a-In–Ga–Zn–O with cation ratio In:Ga:Zn = 3:1:1, O atom (bonded to 1 In, 1 Ga and 2 Zn; 3.01 Å from the defect) at an O vacancy holding one H (charge +1; as H on metal; the missing O was bonded to 3 In; nearest metals In at 2.0 Å, In at 2.1 Å, In at 2.3 Å, Zn at 2.8 Å and Ga at 3.3 Å); r2SCAN meta-GGA (remark: not checked against measurements; a learned potential made the glass; includes a lasting rearrangement of the glass; without the cell's charged background, about 0.2 eV higher per unit of positive charge; with the core hole its sign may differ); initial-state O 1s binding-energy shift (relative to its element's mean in the defect-free film) 0.17 eV; initial-state O 1s binding-energy shift (relative to the same atom without the defect) 0.11 eV
a free-standing (011) film of 8 cation layers cut from antipolar orthorhombic (Pbca) Hf0.5Zr0.5O2, indexed on a 10.0 × 5.2 × 5.1 Å cell, Hf and Zr in alternate planes, with 6 H2O taken up on each face per 73 Å² cell; r2SCAN+rVV10 (remark: the same calculation in HSE06 missed its lab check; some molecules are loosely bound and turn easily; sensitive to the arrangement of H; the k-mesh can miss a band edge); ionisation energy (from the bulk band edge, face with the higher vacuum level) 6.13 eV; ionisation energy (from the bulk band edge, face with the lower vacuum level) 6.01 eV
aqueous cleavage of the Si-N bond of SiCl(OH)2-NHSiH3 (a cluster model of nitride with leftover Cl) by H2PO4⁻, 3 extra explicit H2O, [etchant] = 1 M, associative pathway; r2SCAN-D4/SMD//B3LYP-D4 (remark: this method missed its lab check; ωB97M-V's Si-N barriers are far below those from measured etch rates); Gibbs energy barrier at 25 °C (largest rise from the reactants or any minimum reached first) 17.2 kJ/mol; log10 of the Eyring rate per bond in s⁻¹ (25 °C, 1 mol/L of etchant) 9.8
the aqueous cleavage of the Ge-Ge bond of Ge(OH)2F-GeH3 (a cluster model of germanium) by water, 3 further explicit waters, in pure water, an alternative to the lowest path found, direct path with no adduct; LC-ωPBE-D3(BJ)/SMD//B3LYP-D4 (remark: this method missed its lab check; a structure keeps a stray imaginary mode; ωB97M-V's barriers for Ge and SiGe are far above those from measured etch rates); Gibbs energy barrier at 25 °C (largest rise from the reactants or any minimum reached first) 179.7 kJ/mol
adsorbed Si3H8 splitting into adsorbed SiH3SiH2 and adsorbed SiH3 on the Si-terminated (110) facet of Mo3Si, precovered with 3.0 CO nm⁻², surface cell area 1.35 nm²; rev-vdW-DF2 (remark: this method missed its lab check on clean surfaces' barriers); energy of the transition state relative to the gas-phase reactant -1.71 eV; energy of the transition state less that on the clean surface, both relative to the gas -0.01 eV
an O vacancy with added H near the interface of amorphous HfO2 on amorphous SiO2, 5.5 Å into the amorphous SiO2 from interface 1; HISS (remark: one site in one model; a metastable level in HSE06; the passivant doesn't stay bonded at the defect; its depth differs with its charge; the same calculation in HSE06 missed its lab check); transition level above valence band of amorphous HfO2 (0/-1) 3.59 eV
aqueous-phase Si–O bond cleavage by H2O in a Si(CH3)2F-OSiH3 cluster model of low-k organosilicate glass, in pure water, 3 extra waters treated explicitly, associative pathway other than the most favorable one found; r2SCAN-D4/SMD//B3LYP-D4 (remark: this method missed its lab check); Gibbs energy barrier at 25 °C (largest rise from the reactants or any minimum reached first) 94.6 kJ/mol
I-adsorbed Ru(10-10) (θ = 6.5 I/nm², initially adsorbate-free surface), removal of one surface atom as Ru(g), 0.92 nm² surface cell; RPBE//r2SCAN+rVV10 (remark: not checked against measurements; an upper bound; its electronic state is in doubt; r2SCAN+rVV10's magnetism here may be an artefact); removal energy (at the easiest site found, with any ligands taken from the surface) 6.66 eV
amorphous InGaZnO4 with an areal OH density of 6.9 groups/nm², reaction O-WCl4* + H2O → O-WCl3(OH)* + HCl (co-reactant's ligand exchange; following O-H* + WCl5 → O-WCl4* + HCl; the grafted W is bonded to one O and one OH of the surface), 1.16 nm² surface cell; transition-state theory on HSE06-D3(BJ)//r2SCAN+rVV10 (remark: r2SCAN+rVV10 missed its lab check on barriers; a higher saddle may lie on the way; a lower path may exist; its electronic state is in doubt; one patch of a glass that a learned potential made; the barrier may be largely the molecule's release from another site; the products lie above the transition state; the reference surface relaxed to a lower form; the starting fragment isn't quite the equation's); log10 of the rate constant of crossing the barrier in s⁻¹ (from the adsorbed state, 400 °C) 3.1
lone scandium atom on a free-standing one-layer 1H-WSe2 membrane with a top-side Se vacancy dimer, at the highest point of the minimum-energy path through the sheet; r2SCAN+rVV10; deformation energy of the sheet 4.92 eV
Ni3Si (space group Pm-3m), interstitial Cl, another low site, Cl next to 6 Ni, host Ni displaced off the lattice sites, 1.15 Å from the nearest ideal Ni site; r2SCAN meta-GGA; Bader charge of Cl -0.61 e; Bader volume of Cl 11.9 Å³
hydrogenated amorphous silicon carbide (SiC:H) with 42% H (modelled as Si40C44H60), reaction Si-C + H2S → Si-SH + H-C of one molecule with one Si-C bond, at one 1.9 Å bond picked as typical, with the attacked Si bonded to 4 C, and the leaving C to 2 H and 2 Si at angles of 106°, 108° and 109° to the bond, in the product; r2SCAN+rVV10 (remark: the glass is a bond-switching model); Bader charge of the attacked Si 2.64 e; Bader charge of the leaving C -0.72 e; Bader charge of the molecule's S -0.60 e; Bader charge of the transferred H 0.05 e